formula	symmetry	case	functional	remark	result	experiment
BaVO2H	P4/mmm	-	r²SCAN	-	formation energy -2.23 eV/atom	-
La2Pd4Pt2Al	C2/m	+1.2% uniaxial strain along [001]	r²SCAN	-	volume 19.1 Å³/atom	-
Cs2BaZn2Se4	C2/m	-	SevenNet-0+D3(BJ) (machine-learned potential)	-	formation energy -1.22 eV/atom	-
D022 Al3Nb	-	(110)-plane biaxial strain: -1%	LDA	-	volume 15.1 Å³/atom	-
AlIn2Sc2N5	R3m	R3m-ordered, unlike-pair fraction 12%	HSE06	-	computed band gap 2.64 eV	-
Sb3Ga3N5As	P3m1	(0001)-plane biaxial strain: +0.5%	r2SCAN+D3(BJ)	-	volume 17.5 Å³/atom	-
B4BiAsSb2	Amm2	(001)-plane biaxial strain: -0.8%	HLE17	-	onset of strong absorption (10 per μm) 2.569 eV; reflectance at 589 nm 34.66 %; refractive index at 589 nm 3.858; extinction coefficient at 589 nm 0.127; refractive index at 193 nm 1.813; extinction coefficient at 193 nm 3.108	-
MoCr4Ta5	P4/mmm	-	PBEsol	-	computed band gap 0.00 eV	-
LiLa2TaO6	P21/c	at 12 GPa	PBEsol	doubtful	hole mass (harmonic mean over directions) 1.287 m_e	-
Sn8PtNi7	P-3m1	-	PBEsol	-	density of states within about 0.4 eV of the Fermi level 0.458 states/eV per atom	-
MgCaLi2Cl6	R3	-	PBEsol	-	volume 21.1 Å³/atom	-
Bi3ScSb2S9	P3m1	-	MACE-MPA-0+D3(BJ) (machine-learned potential)	-	bulk modulus 36 GPa	-
Ta4V2C3N3	P3m1	same cell size and shape as V2W4C3N3	PET-OMat-S (machine-learned potential)	-	bulk modulus 379 GPa	-
Hf5Ta4Ti	P4/mmm	-	r²SCAN	-	volume 20.0 Å³/atom	-
CdSe	P4_2/mnm	(100)-plane biaxial strain: +3%	HSE06	-	computed smallest direct gap 1.479 eV; mean in-plane stress, positive in tension 1.712 GPa	CdSe (P63mc): band gap 1.75 eV (n-type)
Al5Fe3	Cmmm	-	PBEsol	-	density of states within about 0.4 eV of the Fermi level 0.625 states/eV per atom; spin polarisation near the Fermi level -18.76 %; largest spin moment on one atom 0.701 μB	-